Task: estimate the r²SCAN+rVV10 result for the (110) facet of tetragonal indium bismuth telluride (InBi$_{2}$Te) (space group No. 123).
Answer: vacuum work function 4.28 eV

Task: estimate the rev-vdW-DF2 result for the (201) facet of monoclinic niobium telluride (NbTe$_{3}$) (space group No. 11).
Answer: vacuum work function 4.99 eV

Task: estimate the DFT (r2SCAN) result for the hexagonal Sr-Ac-In compound SrAcIn (11$\bar{2}$2) surface (space group No. 194).
Answer: vacuum work function 2.53 eV

Q: What does DFT (r2SCAN) give for the tetragonal Ti-Fe-Pt compound TiFePt$_{2}$ (112) surface (space group No. 139)?
A: The vacuum work function is 4.60 eV.

Q: What does DFT (r2SCAN) give for the orthorhombic Ti-Mo-Re compound Ti$_{3}$MoRe$_{2}$ (111) surface (space group No. 65)?
A: The vacuum work function is 4.30 eV.

Q: What does DFT (r2SCAN) give for the (211) surface of HfPd (space group Pm-3m)?
A: The vacuum work function is 3.79 eV.

Task: estimate the r²SCAN+rVV10 result for the cubic scandium dodecaboride (331) surface (space group No. 225).
Answer: vacuum work function 4.27 eV

Q: What does DFT (r2SCAN) give for the MgCu2-type Pt$_{2}$Sr (331) surface?
A: The vacuum work function is 3.09 eV.

Q: What does DFT (r2SCAN) give for the (110) surface of Li2AuSn (space group F-43m)?
A: The vacuum work function is 4.11 eV.

Q: What does DFT (r2SCAN) give for the tetragonal Mn-Co-Ga compound MnCo$_{2}$Ga$_{3}$ (111) surface (space group No. 123)?
A: The vacuum work function is 4.50 eV.

Task: estimate the r²SCAN+rVV10 result for the (100) surface of In4SbTe3 (space group I4/mmm).
Answer: vacuum work function 4.45 eV

Task: estimate the DFT (r2SCAN) result for the (310) surface of alpha-Ta5Si3 (space group I4/mcm).
Answer: vacuum work function 4.12 eV

Q: What does DFT (r2SCAN) give for the orthorhombic bismuth manganite (101) surface (space group No. 62)?
A: The vacuum work function is 3.68 eV.

Q: What does DFT (r2SCAN) give for the (001) facet of tetragonal barium rhodium boride (BaRh$_{2}$B$_{2}$) (space group No. 139)?
A: The vacuum work function is 2.10 eV.

Task: estimate the DFT (r2SCAN) result for the (100) surface of Sr3Au4Al4 (space group Immm).
Answer: vacuum work function 3.15 eV

Q: What does DFT-PBEsol give for the orthorhombic scandium monocarbide (210) surface (space group No. 62)?
A: The vacuum work function is 3.48 eV.

Q: What does DFT (r2SCAN) give for the cubic Ti-Nb-Tc compound TiNbTc$_{2}$ (110) surface (space group No. 225)?
A: The vacuum work function is 4.49 eV.

Q: What does DFT (r2SCAN) give for the (102) facet of orthorhombic terbium silver silicide (Tb$_{2}$AgSi$_{3}$) (space group No. 69)?
A: The vacuum work function is 3.99 eV.

Task: estimate the DFT (r2SCAN) result for the (10$\bar{1}$3) facet of hexagonal zirconium titanium nitride (ZrTi$_{2}$N) (space group No. 194).
Answer: vacuum work function 3.95 eV

Task: estimate the DFT (r2SCAN) result for the rhombohedral Cu-Al compound Cu$_{3}$Al$_{2}$ (11$\bar{2}$0) surface (space group No. 166).
Answer: vacuum work function 4.71 eV

Task: estimate the DFT (r2SCAN) result for the (010) facet of orthorhombic nickel zinc silicide (Ni$_{8}$ZnSi$_{2}$) (space group No. 71) (spin-unpolarized).
Answer: vacuum work function 4.91 eV

Q: What does r²SCAN+rVV10 give for the (010) facet of orthorhombic calcium germanide (CaGe) (space group No. 63)?
A: The vacuum work function is 2.09 eV.

Task: estimate the DFT (r2SCAN) result for the (011) facet of monoclinic zirconium copper arsenide (Zr$_{2}$CuAs) (space group No. 11).
Answer: vacuum work function 3.50 eV

Q: What does DFT (r2SCAN) give for the cubic Sc-Cu-Al compound ScCu$_{2}$Al (331) surface (space group No. 225)?
A: The vacuum work function is 3.61 eV.